Calculated properties

Pt6Ni2Al, (001) film, about 8 Å thick (on the ordered crystal's own axes), with Ir for the outermost Pt / LDA (remark: doubtful) / total magnetic moment per atom 0.0 Bohr magnetons per atom